Simulation summary

Compound	System	Functional	Remark	Result
non-crystalline SiO2 with 4.1 surface OH groups per square nanometer	reaction O-H* + RuO4 → O-RuO3(OH)* at a full inhibitor layer of methanesulfonic acid (bound by MeSO3H + OH* → CH3SO3* + H2O; 3.4 per nm²), A = 1.45 nm², P = 10 Pa	transition-state theory on r2SCAN+rVV10	not checked against measurements; one patch of a glass that a learned potential made; the slab has a lower form; with estimated vibrations	log₁₀ of the Arrhenius prefactor for the surface reaction starting from the adsorbed state, in s⁻¹, at 250 °C 11.2; log k (base 10, k in s⁻¹) for the surface reaction from the adsorbed state at 250 °C -6.5
bare Ru(0001)	reaction Hf(NMe2)4 → Hf(NMe2)3* + NMe2* (Hf(NMe2)4 = tetrakis(dimethylamido)hafnium) at a full inhibitor layer of methanesulfonic acid (bound by MeSO3H → CH3SO3* + ½ H2; 5.7 per nm²), 1.57 nm² cell, gas at 10 Pa	transition-state theory on r2SCAN+rVV10	not checked against measurements; a structure isn't fully relaxed; an inhibitor lifts off the surface, over an unknown barrier; from a constrained structure, not a true saddle; includes a rearrangement of the surface; the inhibitors move aside, over an unknown barrier; with estimated vibrations	log₁₀ of the Arrhenius prefactor for the surface reaction starting from the adsorbed state, in s⁻¹, at 250 °C 8.6; log k (base 10, k in s⁻¹) for the surface reaction from the adsorbed state at 250 °C -27.4
non-crystalline Si3N4 with 4.3 surface NH2 and 4.3 surface NH per square nanometer	reaction [CHO2]* + MoO2Cl2 → Cl* + [CHO2]MoO2Cl at a full inhibitor layer of HCOOH (bound by HCOOH + NH2* → CHO2* + NH3; 4.3 per nm²), less one molecule per cell,, A = 1.16 nm², P = 10 Pa	transition-state theory on r2SCAN+rVV10	not checked against measurements; an unconfirmed saddle; its edge-sharing tetrahedra may be unusually reactive; one patch of a glass that a learned potential made; the slab has a lower form; with estimated vibrations	log₁₀ of the Arrhenius prefactor for the surface reaction starting from the adsorbed state, in s⁻¹, at 400 °C 13.2; log k (base 10, k in s⁻¹) for the surface reaction from the adsorbed state at 400 °C -0.3